| compound | space group | system | functional | remark | result |
|---|---|---|---|---|---|
| adlayer of PF3 on the Si termination of Mo5Si3(110) | - | surface cell area 1.01 nm² | harmonic free energies on optB88-vdW//rev-vdW-DF2 | not checked against measurements; rough, and ignores reactions | θ_eq(200 °C, 10 Pa PF3) 0.0 per nm²; θ_eq(300 °C, 10 Pa PF3) 0.0 per nm²; θ_eq(400 °C, 10 Pa PF3) 0.0 per nm² |
| amorphous InGaZnO4 | - | 96 O atoms, defect-free, quenched sample 8 | r²SCAN | not checked against measurements; a learned potential made the glass | average initial-state chemical shift in O 1s binding energy for the 5 atoms coordinated to 2 In and 2 Zn, with respect to the mean over all oxygen atoms -0.07 eV; average initial-state chemical shift in O 1s binding energy for the 4 atoms coordinated to 3 In and 1 Ga, with respect to the mean over all oxygen atoms 0.10 eV; average initial-state chemical shift in O 1s binding energy for the 5 atoms coordinated to 3 In and 1 Zn, with respect to the mean over all oxygen atoms -0.04 eV; initial-state contribution to the oxygen 1s binding-energy shift, averaged over the 4 atoms bonded to 4 In and referenced to the average of all oxygen atoms 0.00 eV; average initial-state chemical shift in O 1s binding energy for the 7 atoms coordinated to 1 In and 2 Ga, with respect to the mean over all oxygen atoms 0.13 eV; avg. O 1s ΔBE vs. overall mean (initial state, 5 sites bonded to 1 In + 2 Ga + 1 Zn) 0.59 eV |
| SiC | P6_3mc | prismatic-plane stacking fault on (11-20), fault vector 1/2[1-101], fault spacing 31 Å | HSE06 on r²SCAN geometries | not checked against measurements | theoretical band gap reduction 0.080 eV; VBM shift relative to the perfect crystal 0.073 eV; conduction band offset relative to the perfect crystal (positive upward) -0.007 eV; theoretical band gap of the perfect crystal 3.160 eV |
| the gas-phase reaction Al(CH3CH(CH2)CH3)2(Me-amd) → Al(CH3CH(CH2)CH3)2 + Me-amd | - | Me-amd: N,N'-dimethylacetamidinate | r²SCAN+rVV10//PBE0-D3(BJ) | not checked against measurements | ΔH_rxn at 298 K 477.8 kJ mol⁻¹ |
| the gas-phase reaction GeCl3(OSiH3) → GeCl2(OSiH3) + Cl | - | - | CCSD(T)//PBE0-D3(BJ) | - | DH_298 (bond dissociation enthalpy) 381.7 kJ mol⁻¹ |
| gaseous [VI4]2 | - | - | ωB97M-V//PBE0-D3(BJ) | a ground state's spin is unsure | spin multiplicity of the lowest-energy spin state 3 |
| one adsorbed Sb atom on an Ru(0001) substrate | - | - | r²SCAN+rVV10 | not checked against measurements | adatom binding energy relative to the free atom (negative = bound) -4.711 eV |
| Ta(N(CH3)2)2(NH) adsorbed on N-terminated ε-TaN(10-11) | - | - | rev-vdW-DF2 | - | net Bader charge of the adsorbate -0.40 e; work function change upon adsorption at one adsorbate per 1.12 nm² -1.16 eV; harmonic ν_max of the adsorbate 3307 cm^-1 |